DFT results

According to RPBE on rescaled r2SCAN geometries, the V_B–O complex in HfB2 in P6/mmm (remark: not checked against measurements) has a log₁₀ c_v for 50% O trapping at 100 °C (c_v in vacancies per host atom) of -39.6, a log₁₀ c_v for 50% O trapping at 400 °C (c_v in vacancies per host atom) of -22.3 and a log₁₀ c_v for 50% O trapping at 800 °C (c_v in vacancies per host atom) of -14.3.

According to r2SCAN+rVV10 on rescaled r2SCAN geometries, the V_Si–O complex in TaSi2 in P6_222 (remark: not checked against measurements) has a log₁₀ c_v for 50% O trapping at 100 °C (c_v in vacancies per host atom) of -23.7, a log₁₀ c_v for 50% O trapping at 400 °C (c_v in vacancies per host atom) of -13.3 and a log₁₀ c_v for 50% O trapping at 800 °C (c_v in vacancies per host atom) of -8.5.